First-principles data

r2SCAN+rVV10 predicts that an inhibitor layer of butanoic acid (bound by nPrCOOH + NH2* → C4H7O2* + NH3) on amorphous Si3N4 with 4.3 NH2 and 4.3 NH per nm² (1.16 nm² cell) (remark: this method missed its lab check on layers' densities and losses; one patch of a glass that a learned potential made; the slab has a lower form) has a mean reaction energy of the molecules added between 0 and 0.9 per nm² of -0.90 eV, a mean reaction energy of the molecules added between 0.9 and 1.7 per nm² of -0.70 eV, a mean reaction energy of the molecules added between 1.7 and 2.6 per nm² of -0.67 eV, a mean reaction energy of the molecules added between 2.6 and 3.4 per nm² of -0.51 eV and a mean reaction energy of the molecules added between 3.4 and 4.3 per nm² of -0.59 eV.

PBEsol (partly with r2SCAN force constants) + T-matrix and Boltzmann transport gives As on Zn's site in wurtzite ZnO (space group P63mc) (charge +1, no free-carrier scattering, 1e20 defects/cm³) (remark: the same calculation in r2SCAN missed its lab check on dopants that give free carriers; the defect's scattering is probably a little low; rough, as an atom is too loosely held to be harmonic; rough, as it relaxed to another structure than r2SCAN's; that move may be an artifact of one k-point) a mean phonon-defect scattering rate at 1.5 THz (force-constant perturbation only) of 92 ns⁻¹, a mean phonon-defect scattering rate at 2 THz (force-constant perturbation only) of 50 ns⁻¹, a mean phonon-defect scattering rate at 3 THz (force-constant perturbation only) of 54 ns⁻¹ and a mean phonon-defect scattering rate at 4 THz (force-constant perturbation only) of 50 ns⁻¹.

LAK on r2SCAN geometries gives an O atom (neighbours Ga at 1.85 Å (which has 4 O), Zn at 1.94 Å (5 O), In at 2.10 Å (6 O); H at 2.10 Å; 2.1 Å from the defect) at interstitial H (charge 0; as unbonded H; nearest metals Zn at 2.3 Å, Ga at 2.5 Å, Zn at 2.7 Å, Ga at 2.7 Å and In at 2.7 Å) in amorphous In-Ga-Zn-O (In:Ga:Zn = 1:2:1) (remark: a learned potential made the glass; this form is never the stable one in HSE06) a spin-up minus spin-down s-electron count in the atomic PAW sphere of 0.009 electrons and a n_p↑ − n_p↓ within the atomic PAW sphere of 0.103 electrons.

HSE06 gives a regular C-C bond with added H near the interface of SiO2 on the polar faces of 4H-SiC (model 4) (1.1 Å from the SiO2/4H-SiC(0001) Si-face interface (interface 1), on the 4H-SiC side) (remark: one site in one model; the defect moves or rebonds away from this site; the passivant doesn't stay bonded at the defect; not checked against measurements) a binding energy (positive if bound) relative to interstitial H 7.2 Å into the 4H-SiC (Fermi level at the VBM of 4H-SiC) of 1.31 eV.

r2SCAN with semicore states gives an In atom (bonded to 6 O at 2.03 to 2.26 Å) in amorphous form of InGaZnO4 (pristine, quenched model 5) (remark: such values missed their lab check, which had only other elements; a learned potential made the glass) a ¹¹⁵In C_Q of -227 MHz.

HISS predicts that an O vacancy near the interface of amorphous SiO2 on amorphous InGaZnO4 (0.7 Å into the amorphous InGaZnO4 from interface 2, at a site bonded to 1 In + 1 Si + 1 Zn) (remark: one site in one model; shallow levels aren't counted; a lower structure may be missing) has a thermodynamically stable charge state for all Fermi levels in the gap of amorphous InGaZnO4 of 2 e.

r²SCAN gives a Ga atom (neighbours O at 1.93, 1.97, 1.98 and 2.00 Å; H at 1.62 Å; nearest metal Ga at 2.99 Å; 1.62 Å from the defect) at an O vacancy holding one H (charge -1; as H on metal; the missing O was bonded to 3 Ga; nearest metals Ga at 1.6 Å, In at 1.8 Å, Ga at 2.1 Å, Ga at 3.1 Å and Ga at 3.4 Å) in amorphous In-Ga mixed oxide with a molar In-to-Ga ratio of 1:5 (remark: such values missed their lab check; a learned potential made the glass; metals trap two of the electrons, and in HSE06 such forms are almost never as stable as charge +1) a ⁷¹Ga quadrupolar coupling constant C_Q of -8.5 MHz and an asymmetry η_Q of the quadrupole coupling tensor of 0.37.

r2SCAN+rVV10 gives a surface Ru atom (bonded to 9 Ru, and to Al of the adsorbate; level with the adsorbate-free surface's top heavy atom) beside intact adsorbed AlEt3 on bare Ru(0001) (coverage 0.99 per nm²) (remark: partly dissociated, with a bond stretched by over 18%) a min. Ru-Ru bond distance of 2.55 angstrom, a longest Ru–Ru bond of 2.85 angstrom and a Ru–Al bond length to the adsorbate of 2.51 angstrom.

HSE06 gives a lithium atom occupying an indium lattice site in bixbyite In2O3 (charge -1, spin 1/2, on the In site with 6 O at a mean 2.19 Å, about C1 symmetry, nucleus: O with 1 Li at 2.09 Å and 3 In at 2.15 to 2.18 Å, 2.92 Å from the atom with the most spin) (remark: this charge is never the stable one) an oxygen-17 hyperfine interaction tensor eigenvalue closest to zero of 0.77 MHz, a ¹⁷O principal hyperfine coupling constant (middle by magnitude) of 1.16 MHz, a principal component of A(¹⁷O) with the largest absolute value of -18.4 MHz and an A_iso^core(¹⁷O) of 5.28 MHz.

transition-state theory on HSE06-D3(BJ)//r2SCAN+rVV10 gives the reaction Al(CH3)3(g) → Al(CH3)2* + CH3* (dissociative adsorption; Al(CH3)2 goes to the As atom and CH3 to the Ga atom) at two bonded surface atoms (bare Ga and bare As) on clean (110) surface of GaAs (1.35 nm² supercell) (remark: r2SCAN+rVV10 missed its lab check on barriers) a log10 of the surface reaction rate constant in s⁻¹, starting from the adsorbed state, at 400 °C of 10.8, a log10 of the surface reaction rate constant in s⁻¹, starting from the adsorbed state, at 550 °C of 11.2 and a log10 of the surface reaction rate constant in s⁻¹, starting from the adsorbed state, at 700 °C of 11.4.

scalar-relativistic Hartree-Fock predicts that an isolated pair of neutral Al and Si atoms (lowest electronic state found, spin-unrestricted) (remark: unlike r2SCAN's) has a 2M_S at R = 0.125 Å of 1 and a 2M_S at R = 1.8 Å of 3.

rev-vdW-DF2 predicts that Sc(CH3NCH2)(N(CH3)2)2 adsorbed on Sc/Si-terminated ScSi(010) (axes c < a < b) (remark: the program warned about an electronic state) has a shortest interfacial Sc–Si bond, adsorbate Sc to surface Si of 2.62 angstrom, a nearest-neighbour distance from adsorbate Sc to surface Sc of 3.19 angstrom, a shortest interfacial C–Sc bond, adsorbate C to surface Sc of 2.41 angstrom, a shortest interfacial N–Sc bond, adsorbate N to surface Sc of 2.22 angstrom, a Sc–C bond distance in the adsorbate of 2.29 angstrom and a longest Sc-N bond length in the adsorbate of 2.23 angstrom.